Simulation summary

At the r²SCAN+rVV10 level, the etch step F2(g) → F (near the surface, with no covalent bond to it) + F (on the site's own Si), with none of the surface's bonds parted, where F isn't free, but shares its unpaired electron with O, 2.1 Å away (the first reaction of F2 near the Si-O back bond of (*O)3SiF) on OH-terminated α-cristobalite SiO<sub>2</sub>(101) (4.9 single silanols/nm²) (periodic surface cell, 1.63 nm² in area) (remark: this method missed its lab check on barriers; a lower path may exist; a spin crossing wasn't calculated; another bond may react more easily; its electronic state is in doubt) shows an E<sub>b</sub>,rev of 0.67 eV.
According to r²SCAN, a Si dangling bond (three C back bonds) near the interface of SiO<sub>2</sub> with the polar faces of 4H-SiC (0.8 Å into the 4H-SiC from interface 1, the Si face, (0001), of 4H-SiC against SiO2, total charge 0, reaction: Si• + NH3 → Si-NH2 + H) (remark: one path at one site in one model; an end point may not be fully relaxed; more than one step, with one saddle converged; not checked against measurements) has an E<sub>TS</sub> − E<sub>FS</sub> of 0.40 eV.